Compound, Symmetry, Method, Electron DOS mass [m₀], Minimum directional electron effective mass [m₀], m*e along the heaviest axis [m₀], Interband spacing to the next-higher band at the electron band edge [eV], Hole density-of-states effective mass [m₀], Hole effective mass in the lightest direction [m₀]
Cd2BeSi2O7, P-42_1m, r²SCAN, 0.37, 0.37, 0.38, 3.10, 10.80, 3.24
RbFeS2, C2/c, r²SCAN+rVV10, 5.27, 2.11, 21.09, 0.14, 2.09, 0.75